DFT results

[r2SCAN + spin-orbit coupling] tetragonal HfZrGe2O8 (I-4m2, no. 119), hole carriers: Seebeck coefficient at 600 K (doping 1e+18 per cm³) = 808 μV/K, Seebeck coefficient at 600 K (doping 1e+19 per cm³) = 610 μV/K, Seebeck coefficient at 600 K (doping 1e+20 per cm³) = 413 μV/K, Seebeck coefficient at 600 K (doping 1e+21 per cm³) = 224 μV/K
[r2SCAN + spin-orbit coupling] monoclinic HgZn2Te3 (Cc, no. 9), hole carriers (remark: The undoped crystal's own electrons and holes change the coefficient by 10 μV/K or more up to 10¹⁸ per cm³ at 900 K, and the second set's often at heavier doping and lower temperature too. Those values hang on the gap, and on giving electrons and holes the same relaxation time. r2SCAN usually makes a gap too narrow. HSE06 gives these bands a gap of 1.14 eV): Seebeck coefficient at 600 K (doping 1e+18 per cm³) = 542 μV/K, Seebeck coefficient at 600 K (doping 1e+19 per cm³) = 346 μV/K, Seebeck coefficient at 600 K (doping 1e+20 per cm³) = 165 μV/K, Seebeck coefficient at 600 K (doping 1e+21 per cm³) = 53 μV/K
[r2SCAN+rVV10] orthorhombic ordered Ba0.75Sr0.25Te (Cmmm, no. 65), at T = 600 K: lattice thermal conductivity (a) = 2.8 W/(m K), lattice thermal conductivity (b) = 2.6 W/(m K), lattice thermal conductivity (c) = 3.0 W/(m K)
[r2SCAN+rVV10] trigonal SrCa2Sb2 (P-3m1, no. 164), at T = 300 K: median free path (heat carriers) = 28 nm, median speed (heat carriers) = 2.1 km/s, median lifetime (heat carriers) = 11 ps
[DFT (r2SCAN)] Li2TiF6 (P42/mnm): highest polar longitudinal frequency = 719 cm-1
[HSE06 + spin-orbit coupling] rhombohedral BiSb3Te6 (R3m, no. 160): undoped conductivity over relaxation time (300 K) = 0.19 ×10¹⁸ per Ω m s, undoped conductivity over relaxation time (600 K) = 1.6 ×10¹⁸ per Ω m s, undoped conductivity over relaxation time (900 K) = 3.8 ×10¹⁸ per Ω m s
[r2SCAN+rVV10] monoclinic MnHfSe4 (P2/m, no. 10), at T = 600 K: frequency below which heat is carried (50%) = 39 cm-1, frequency below which heat is carried (90%) = 95 cm-1
[DFT (r2SCAN)] orthorhombic RbAlSiO4 (Pna21, no. 33) (remark: signs depend on the cell's orientation): ions' part of the Pockels coefficient (r23) = -0.87 pm/V, ions' part of the Pockels coefficient (r42) = -0.59 pm/V, ions' part of the Pockels coefficient (r13) = 0.72 pm/V, ions' part of the Pockels coefficient (r33) = -0.55 pm/V, ions' part of the Pockels coefficient (r51) = 0.36 pm/V
[hybrid DFT (HSE06)] PrAgPb (P63mc), holes: highest power factor over relaxation time (300 K) = 0.38 ×10¹⁰ W/(m K² s), highest power factor over relaxation time (600 K) = 2.1 ×10¹⁰ W/(m K² s), highest power factor over relaxation time (900 K) = 5.4 ×10¹⁰ W/(m K² s)
[DFT (r2SCAN)] tetragonal Ba2ZnF6 (I4/mmm, no. 139): static dielectric constant = 16
[r2SCAN+rVV10] BaTbAgTe3 (Cmcm), at 300 K: lattice thermal conductivity = 1.4 W/(m K), isotopically pure lattice thermal conductivity = 1.4 W/(m K), lattice thermal conductivity in 100 nm grains = 1.0 W/(m K), lattice thermal diffusivity = 1.1 mm²/s, isochoric heat capacity = 1.27 MJ/(m³ K), heat capacity weighted anharmonic linewidth percent of frequency = 2.2
[DFT (r2SCAN)] hexagonal SrIn2 (P63/mmc, no. 194): percent change of axes for 1 percent of volume (a) = 0.25, percent change of axes for 1 percent of volume (c) = 0.49
[r2SCAN+rVV10] monoclinic Rb2SnSbH (P21/m, no. 11), at T = 300 K: lattice thermal conductivity (a) = 0.77 W/(m K), lattice thermal conductivity (b) = 1.3 W/(m K), lattice thermal conductivity (c) = 0.89 W/(m K)
[r2SCAN+U and r2SCAN] rhombohedral ZnNi3O7 (R-3, no. 148): strongest Raman line = 705 cm-1, strongest Raman line percent of area = 33, strongest Raman line efficiency = 4100 ×10⁻⁹ per cm per sr, total Raman efficiency = 12000 ×10⁻⁹ per cm per sr, mean electronic permittivity = 8.87
[DFT (r2SCAN)] rhombohedral AgBS2 (R3c, no. 161) (remark: signs depend on the cell's orientation): second-harmonic coefficient (d22) = 17.0 pm/V, second-harmonic coefficient (d31) = -9.83 pm/V, second-harmonic coefficient (d33) = -2.29 pm/V
[r2SCAN+rVV10 and r2SCAN] CdZn4Te4S (Imm2): elastic constant (C44) = 32.6 GPa, elastic constant (C55) = 31.4 GPa, elastic constant (C66) = 14.6 GPa